Task: estimate the DFT-r2SCAN result for Sc4LiAg3Se8 (space group I-4).
Answer: formation enthalpy -1.38 eV per atom